SrCu3 (C2/m), neutral N interstitial, 36-atom cell by AM05 -> density of states within about 0.4 eV of the Fermi energy 0.430 states/eV per atom
AlCd₂AgS₄ (I4̄2m) by GGA-PBEsol (remark: doubtful) -> directionally averaged hole effective mass (harmonic mean) 0.635 m0
SnHfO₄ (Pmmm), neutral oxygen monovacancy (next to 1 Hf and 2 Sn), 24-atom supercell, referenced to the pure elements by MACE-MPA-0+D3(BJ) (machine-learned potential) -> defect formation energy 4.46 eV
W₂B (I4/mcm), bismuth dopant on a tungsten site, 1 of 16 replaced by LDA (remark: doubtful: it includes the strain energy of another functional's geometry) -> substitution energy E_sub 5.01 eV
CaIn2SnBi2 (Pmc21), (010) surface, 10.7 Å film by HSE -> theoretical electronic band gap 0.00 eV
InAgLaSr, (110) film, ≈8 Å thick, In → Ga substitution at the outermost In sites by optB86b-vdW -> density of states within about 0.2 eV of the Fermi energy 0.812 states/eV per atom
BiZrHf (I4mm) by MACE-MPA-0 (machine-learned potential) -> volume per atom 22.9 A^3/atom
(100)-oriented NiPt₂Ta surface (Pmmn), 6.6 Å slab by HSEsol+SOC -> density of states within about 0.2 eV of the Fermi energy 0.288 states/eV per atom
Cu₃AsS₂Se₂ (Fmm2) by r²SCAN -> volume per atom 19.7 A^3/atom
(001)-oriented CuPd₂Pt surface (Cmcm), 9.6 Å slab by GGA-PBEsol -> theoretical electronic band gap 0.00 eV
CaMg4Pd2 (P42/mnm), (001) surface, 6.6 Å film by r²SCAN+rVV10 -> surface energy γ 1.08 J m⁻²
Zr₂FeAgF₁₁ (C2/m), lutetium dopant on a zirconium site, 1 of 4 replaced by MN15 -> theoretical E_gap (HOMO-LUMO) 1.507 eV, total spin magnetic moment of the cell 9 μ_B, largest single-site spin moment (m_max) 4.119 μ_B
Sn₃TiSSe₇ (P3m1), nitrogen dopant on a selenium site (site 4 of 7), 1 of 28 replaced by rVV10 -> total spin magnetic moment of the cell 1 μ_B, largest single-site spin moment (m_max) 0.508 μ_B
(110)-oriented Ga₃Fe₇ surface (C2/m), 10.5 Å slab by r²SCAN -> nearest-neighbor distance averaged over all atoms 2.484 Å, distance between the top and bottom atomic planes of the slab 9.630 Å, minimum interatomic distance 2.424 Å
Co₃Ta (I4/mmm) by GGA-PBEsol -> magnetization M 0.50 μB/atom
(100)-oriented Pt₅Ti surface (Cmmm), 9.7 Å slab by TM -> density of states within about 0.2 eV of the Fermi energy 0.791 states/eV per atom
CuTl₂Cl₂Br₂ (I4/mmm) by GGA-PBEsol -> density of states within about 0.4 eV of the Fermi energy 0.377 states/eV per atom
In₅PdSc (P4/mmm), neutral scandium monovacancy, 28-site supercell by r²SCAN -> density of states within about 0.4 eV of the Fermi energy 0.338 states/eV per atom
LaMg₃, (0001) film, thickness t ≈ 8 Å by HSE -> work function φ 3.28 eV
(100)-oriented Cu₇Au₃ surface (C2/m), 19.9 Å slab by r²SCAN+SOC (remark: doubtful: it includes the strain energy of another functional's geometry) -> surface energy γ 1.47 J m⁻²
LaSc2NO2 (P-3m1), (11-20) surface, 8.0 Å film by HSE (remark: doubtful: it includes the strain energy of another functional's geometry) -> surface energy γ 1.93 J m⁻²
LaSrAs₂O₈ (I4̄), lead dopant on an arsenic site (site 1 of 2), 1 of 4 replaced by SCAN (remark: doubtful: it includes the strain energy of another functional's geometry) -> substitution energy E_sub 5.25 eV
CaPb2Te3 (P-3m1), (10-10) surface, 11.8 Å film by SOGGA -> valence band maximum below the vacuum level 4.74 eV
(010)-oriented ordered Cd₀.₂₅Zn₀.₇₅S surface (Pmn2₁), 13.4 Å slab by LDA -> surface energy γ 0.73 J m⁻²
Cs4Cl3Br (I4/mmm) by HSE -> theoretical electronic band gap 5.72 eV
Cd4ZnS4Te (I-4m2) by GGA-PBEsol -> second-order elastic constant C13 51.71 GPa, second-order elastic constant C33 72.26 GPa, second-order elastic constant C44 23.02 GPa, Hill-averaged Poisson ratio 0.362, aggregate compressional wave velocity VP 4.039 km/s, transverse elastic wave velocity in the polycrystal 1.878 km/s
(101̄0)-oriented GaIr₃Sc₂ surface (P3̄m1), 11.5 Å slab by r²SCAN -> theoretical electronic band gap 0.00 eV
V₂BaO₆ (C222) by HSE -> theoretical widest band gap in the vicinity of the Fermi level 4.326 eV, theoretical E_gap (HOMO-LUMO) 4.326 eV
(001)-oriented IrPTe surface (Pbca), 12.2 Å slab by rev-vdW-DF2 -> electron affinity 4.60 eV
Ga₄Cr (R3̄m), tungsten dopant on a chromium site, 1 of 5 replaced by HSE -> substitution energy E_sub -0.60 eV
GaCo₂Hf (P6₃/mmc), tungsten dopant on a hafnium site, W doping level: 12.5% by HSE -> density of states within about 0.4 eV of the Fermi energy 0.506 states/eV per atom
Ba₃As₂S₈ (P3̄m1) by r²SCAN -> volume per atom 27.0 A^3/atom